Calculated properties

HfS2SnTe2 [P-3m1, trigonal], neutral missing Te atom, cell size N_atoms = 24 by DFT (r2SCAN) → average DOS within approximately ±0.4 eV of the Fermi level 0.301 states/eV per atom